DFT results

V₃RbO₆ in C2/m, no. 12 by r2SCAN+U -> computed band gap 0.47 eV